Crystal & Space group & Case & Theory & Remark & Stiffness of the softest long-wavelength acoustic mode at a shear strain of 17.5% [GPa] \\
\hline
Ta & Im-3m & under a constant hydrostatic tension of 2 GPa, in shear on (112) along [-1-11], other stresses relaxed, stress and strain counted from the hydrostatic state & DFT-r2SCAN & past the first instability in r2SCAN & 6.8 \\
WSi2 & I4/mmm & C11b structure, in shear on (013) along [100], other stresses relaxed & DFT-r2SCAN & - & 50.9 \\